DFT results

trigonal ScGaAlN3 (P3m1), (0001) biaxial strain, ε = -1.5% / TM / cell volume per atom: 9.5 Å³/atom
monoclinic RbCs3KF5 (Cm) / HSE06 / computed bandgap: 7.31 eV
Li3MgLa2Pd4 (C222) / r²SCAN+SOC / cell volume per atom: 20.1 Å³/atom
YScN2 (Pmmn) / r2SCAN (remark: without LO-TO splitting) / top zone-centre optical mode: 590 cm⁻¹
NbSi (Pm-3m) / r²SCAN+rVV10 / DOS within ~0.2 eV of E_F: 0.757 states/eV per atom / avg. Fermi velocity v_F: 4.923 10⁵ m/s
tetragonal Lu2PdAg (P4/mmm) / rev-vdW-DF2 / cell volume per atom: 21.0 Å³/atom
Zr2GaC (R3m) / PBEsol / ρ(300 K): 28.3 μΩ·cm
rhombohedral Mg2Hg2Se3Te (R3m) / LDA (remark: doubtful: the gap is so narrow that the bands may be crossed or inverted) / computed E_g (direct): 0.074 eV
monoclinic Li3Tl2Br5 (C2/m) / PET-MAD-S 1.6 (machine-learned potential) / cell volume per atom: 27.9 Å³/atom
tetragonal Pd2AgZn (P4/mmm) / HSE06 (remark: without LO-TO splitting) / top zone-centre optical mode: 206 cm⁻¹
trigonal Hf2SSe2Te (P3m1) / rVV10 / incompressibility: 34 GPa
monoclinic Mg2HgZnTe3Se (Pm) / PBEsol / longitudinal sound velocity v_l (polycrystalline): 3.438 km/s / v_t (polycrystal): 1.673 km/s / Debye temperature derived from elastic moduli: 179.1 K
tetragonal PtTe (P4_2/mmc) / r2SCAN / DOS within ~0.2 eV of E_F: 0.092 states/eV per atom
orthorhombic WMoIrCo (Pmmm), ε_biax = +2.4% in the (001) plane, all other strains zero / r²SCAN+SOC / DOS within ~0.2 eV of E_F: 0.535 states/eV per atom / avg. Fermi velocity v_F: 5.760 10⁵ m/s / E(ε) − E(0): 33.64 meV per atom / mean biaxial stress (tension positive): 15.35 GPa
rhombohedral CdHg3ZnS5 (R3m), at 1 gigapascals / r2SCAN / cell parameter a: 4.069 Å / unit-cell edge length c: 50.55 Å / mass per unit volume: 6.458 g/cc / average nearest-neighbor distance: 2.471 Å / d_min(Cd–first shell): 2.514 Å / longest Cd–neighbour distance in the first coordination sphere: 2.517 Å
orthorhombic InAl2PAs2 (Immm) / r²SCAN+SOC / DOS within ~0.2 eV of E_F: 0.345 states/eV per atom
Ta2AuMg (P4/mmm), on the lattice of Ta2AuAl / PBEsol / DOS within ~0.2 eV of E_F: 0.604 states/eV per atom / avg. Fermi velocity v_F: 5.151 10⁵ m/s / Drude ħω_p (rms average over x, y and z): 5.447 eV / ω_p (basal plane): 6.210 eV / ħω_p,c: 3.447 eV / directionally averaged resistivity–mean free path product: 9.527 10⁻¹⁶ Ω m²
tetragonal LiCa2PO (P4/mmm) / PBEsol (remark: without LO-TO splitting) / top zone-centre optical mode: 480 cm⁻¹
K3ScCl6 (R-3), +1.6% uniaxial strain along [0001] / r2SCAN / cell volume per atom: 30.7 Å³/atom
orthorhombic GaIn4P2As3 (Imm2), (001) biaxial strain, ε = +3% / SOGGA11 / cell volume per atom: 27.0 Å³/atom
monoclinic Ca4Sn2SeS7 (Pm) / HSE06 / mean interatomic distance between sulfur and its 5 nearest neighbouring atoms: 2.811 Å / mean interatomic distance between selenium and its 5 nearest neighbouring atoms: 2.952 Å
Pt2Mo-type VNi2, uniaxial [001] strain of +2% / PET-OMAD-S (machine-learned potential) / minimum optical phonon frequency ω_min at the Γ point (imaginary modes negative): 190.7 cm⁻¹
monoclinic MgBe2SeS2 (Cc), uniaxial [001] strain of +2.4% / LDA / computed E_g (direct): 2.911 eV
tetragonal Na2SrAsF (P4/mmm) / HSE06 / computed bandgap: 1.24 eV
rhombohedral Ga2Al5As4Sb3 (R3m) / optB86b-vdW (remark: doubtful: it includes the strain energy of another functional's geometry) / E_form: -0.28 eV atom⁻¹
LaPdCuGa (R3m) / MACE-MPA-0 (machine-learned potential) / cell volume per atom: 20.6 Å³/atom
tetragonal YCuIn3 (I4mm) / r²SCAN+SOC / cell volume per atom: 22.6 Å³/atom
orthorhombic SbInO3 (Pnma) / MACE-MPA-0 (machine-learned potential) / incompressibility: 109 GPa
orthorhombic ordered Sn0.2Ge0.4Si0.4 (Imm2) / HSE06 / E_form: 0.09 eV atom⁻¹
tetragonal AgY2AsTe2 (I-4m2) / r²SCAN+SOC / cell volume per atom: 35.8 Å³/atom
tetragonal In2GaP3 (I-4m2) / PBEsol / minimum optical phonon frequency ω_min at the Γ point (imaginary modes negative): 61.95 cm⁻¹ / κ_l,avg (300 K): 38.38 W m-1 K-1 / phonon thermal conductivity perpendicular to the c-axis at 300 K: 42.09 W m-1 K-1 / isotropic average of the lattice thermal conductivity tensor at 300 K in the absence of isotopic disorder: 39.30 W m-1 K-1
tetragonal HfCrAg (P4/nmm) / MACE-MPA-0 (machine-learned potential) (remark: without LO-TO splitting) / top zone-centre optical mode: 233 cm⁻¹